Computed values

- FeB-type HfSi(100) surface, 10.3 Å thick: GGA-PBE mean NN distance 2.562 Å, height difference between the highest and lowest nuclei in the film 8.694 Å, minimum interatomic distance 2.442 Å
- GaAl3As3Sb (space group Cm), (010) surface, 8.1 Å film: DFT-LDA mean NN distance 2.448 Å, height difference between the highest and lowest nuclei in the film 7.006 Å, minimum interatomic distance 2.402 Å
- CdI2-type FeBr$_{2}$, nanosheet, 4-layer slab: r²SCAN+rVV10 mean NN distance 2.604 Å, z$_{max}$ − z$_{min}$ of the atomic positions 21.68 Å, mean interlayer distance 6.233 Å
- PdNiGeSi (space group P21/m), (001) surface, 6.0 Å film: GGA-PBEsol mean NN distance 2.336 Å, height difference between the highest and lowest nuclei in the film 4.930 Å, minimum interatomic distance 2.271 Å
- hexagonal Ni$_{2}$SbTe$_{2}$(11-20) surface (space group No. 194), 7.8 Å thick: GGA-PBE mean NN distance 2.501 Å, height difference between the highest and lowest nuclei in the film 5.886 Å, minimum interatomic distance 2.460 Å
- rock-salt RbBr (space group Fm-3m), (110) surface, 9.9 Å film: r²SCAN mean NN distance 3.373 Å, height difference between the highest and lowest nuclei in the film 7.241 Å, minimum interatomic distance 3.365 Å
- ZrCd2 (space group I4/mmm), (110) surface, 6.6 Å film: GGA-PBEsol mean NN distance 2.990 Å, height difference between the highest and lowest nuclei in the film 4.489 Å, minimum interatomic distance 2.978 Å
- HfO$_{2}$, thin (100)-oriented layer, thickness of about 8 Å, with substitution of the outermost O by Se: GGA-PBEsol mean NN distance 2.138 Å, z$_{max}$ − z$_{min}$ of the atomic positions 8.579 Å, d$_{NN}$ between a substituted site and the rest of the film 2.521 Å